{"compound": "single adatom of Pd at a step of type A (square microfacet) on Au(111)", "method": "RPBE", "remark": "the same calculation in r2SCAN+rVV10 missed its lab check on barriers", "hopping barrier on the upper terrace [eV]": 0.136, "hopping barrier along the step's foot [eV]": 0.519, "barrier for descending the step by a hop, from its upper edge [eV]": 0.447, "Ehrlich-Schwoebel barrier by a hop (descent saddle less terrace saddle) [eV]": 0.250, "barrier for descending the step by exchange, from its upper edge [eV]": 0.139, "Ehrlich-Schwoebel barrier by exchange (descent saddle less terrace saddle) [eV]": -0.058}
{"compound": "single adatom of Ti at a step of type A (square microfacet) on Rh(111)", "method": "r2SCAN+rVV10", "remark": "this method missed its lab check on barriers; the slab's magnetism may be an artefact", "hopping barrier on the upper terrace [eV]": 0.302, "hopping barrier along the step's foot [eV]": 0.457, "barrier for descending the step by a hop, from its upper edge [eV]": 0.731, "Ehrlich-Schwoebel barrier by a hop (descent saddle less terrace saddle) [eV]": 0.741, "barrier for descending the step by exchange, from its upper edge [eV]": 0.348, "Ehrlich-Schwoebel barrier by exchange (descent saddle less terrace saddle) [eV]": 0.357}
{"compound": "single adatom of Sn at a step of type A (square microfacet) on Pd(111)", "method": "r2SCAN+rVV10", "remark": "this method missed its lab check on barriers; the slab's magnetism may be an artefact", "hopping barrier on the upper terrace [eV]": 0.122, "hopping barrier along the step's foot [eV]": 0.387, "barrier for descending the step by a hop, from its upper edge [eV]": 0.642, "Ehrlich-Schwoebel barrier by a hop (descent saddle less terrace saddle) [eV]": 0.680, "barrier for descending the step by exchange, from its upper edge [eV]": 0.270, "Ehrlich-Schwoebel barrier by exchange (descent saddle less terrace saddle) [eV]": 0.307}
{"compound": "single adatom of Al at a step of type A (square microfacet) on Os(0001)", "method": "PBEsol", "remark": "the same calculation in r2SCAN+rVV10 missed its lab check on barriers", "hopping barrier on the upper terrace [eV]": 0.192, "hopping barrier along the step's foot [eV]": 0.813, "barrier for descending the step by a hop, from its upper edge [eV]": 0.164, "Ehrlich-Schwoebel barrier by a hop (descent saddle less terrace saddle) [eV]": 0.085}
{"compound": "isolated Fe adatom at the B-type step (triangular microfacet) on Cu(111)", "method": "r2SCAN+rVV10", "remark": "this method missed its lab check on barriers", "hopping barrier on the upper terrace [eV]": 0.051, "hopping barrier along the step's foot [eV]": 0.433, "barrier for descending the step by a hop, from its upper edge [eV]": 0.680, "Ehrlich-Schwoebel barrier by a hop (descent saddle less terrace saddle) [eV]": 0.645, "barrier for descending the step by exchange, from its upper edge [eV]": 0.159, "Ehrlich-Schwoebel barrier by exchange (descent saddle less terrace saddle) [eV]": 0.124}
{"compound": "single adatom of Ag at a step of type A (square microfacet) on Re(0001)", "method": "PBEsol", "remark": "the same calculation in r2SCAN+rVV10 missed its lab check on barriers", "hopping barrier on the upper terrace [eV]": 0.116, "hopping barrier along the step's foot [eV]": 0.391, "barrier for descending the step by a hop, from its upper edge [eV]": 0.303, "Ehrlich-Schwoebel barrier by a hop (descent saddle less terrace saddle) [eV]": 0.218}
{"compound": "isolated Au adatom at the B-type step (triangular microfacet) on Al(111)", "method": "r2SCAN+rVV10", "remark": "this method missed its lab check on barriers", "hopping barrier on the upper terrace [eV]": 0.106, "hopping barrier along the step's foot [eV]": 0.626, "barrier for descending the step by a hop, from its upper edge [eV]": 0.262, "Ehrlich-Schwoebel barrier by a hop (descent saddle less terrace saddle) [eV]": 0.142, "barrier for descending the step by exchange, from its upper edge [eV]": 0.075, "Ehrlich-Schwoebel barrier by exchange (descent saddle less terrace saddle) [eV]": -0.044}
{"compound": "single Hf atom adsorbed at a close-packed step of Ag(100)", "method": "r2SCAN+rVV10", "remark": "this method missed its lab check on barriers; the adatom is metastable, as it's lower once it enters or rearranges the surface; it may sink or react before it hops", "hopping barrier on the upper terrace [eV]": 0.728, "hopping barrier along the step's foot [eV]": 0.442, "barrier for descending the step by a hop, from its upper edge [eV]": 1.172, "Ehrlich-Schwoebel barrier by a hop (descent saddle less terrace saddle) [eV]": 0.625, "barrier for descending the step by exchange, from its upper edge [eV]": 0.199, "Ehrlich-Schwoebel barrier by exchange (descent saddle less terrace saddle) [eV]": -0.348}
{"compound": "a single Ag adatom at a B step (with a triangular microfacet) of Mg(0001)", "method": "r2SCAN+rVV10", "remark": "this method missed its lab check on barriers; the adatom is metastable, as it's lower once it enters or rearranges the surface", "hopping barrier on the upper terrace [eV]": 0.034, "hopping barrier along the step's foot [eV]": 0.257, "barrier for descending the step by a hop, from its upper edge [eV]": 0.305, "Ehrlich-Schwoebel barrier by a hop (descent saddle less terrace saddle) [eV]": 0.177, "barrier for descending the step by exchange, from its upper edge [eV]": 0.012, "Ehrlich-Schwoebel barrier by exchange (descent saddle less terrace saddle) [eV]": -0.116}
{"compound": "single Ta atom adsorbed at a close-packed step of Pt(100)", "method": "RPBE", "remark": "the same calculation in r2SCAN+rVV10 missed its lab check on barriers; the adatom is metastable, as it's lower once it enters or rearranges the surface", "hopping barrier on the upper terrace [eV]": 1.965, "hopping barrier along the step's foot [eV]": 1.005, "barrier for descending the step by a hop, from its upper edge [eV]": 2.170, "Ehrlich-Schwoebel barrier by a hop (descent saddle less terrace saddle) [eV]": 0.479, "barrier for descending the step by exchange, from its upper edge [eV]": 0.134, "Ehrlich-Schwoebel barrier by exchange (descent saddle less terrace saddle) [eV]": -1.557}
{"compound": "single adatom of Au at a step of type A (square microfacet) on Hf(0001)", "method": "r2SCAN+rVV10", "remark": "this method missed its lab check on barriers; the slab's magnetism may be an artefact", "hopping barrier on the upper terrace [eV]": 0.259, "hopping barrier along the step's foot [eV]": 0.486, "barrier for descending the step by a hop, from its upper edge [eV]": 0.509, "Ehrlich-Schwoebel barrier by a hop (descent saddle less terrace saddle) [eV]": 0.396, "barrier for descending the step by exchange, from its upper edge [eV]": 0.937, "Ehrlich-Schwoebel barrier by exchange (descent saddle less terrace saddle) [eV]": 0.824}